Computed values

Q: What does r2SCAN+rVV10 with HSE06 band edges give for a gallium-on-aluminum antisite in Ga₂AlSb₃ in I-4m2, #119 (in the growth that favours it most)?
A: The formation energy (EF = Eg/2) is -0.03 eV.

Task: estimate the r2SCAN meta-GGA result for a complex of hydrogen at an interstitial site and the oxygen vacancy in corundum (Al₂O₃).
Answer: metastable transition level ε(2+/3+) measured from the VBM 2.76 eV, metastable transition level ε(−/0) measured from the VBM 6.24 eV, metastable transition level ε(2−/−) measured from the VBM 6.99 eV and metastable transition level ε(3−/2−) measured from the VBM 7.15 eV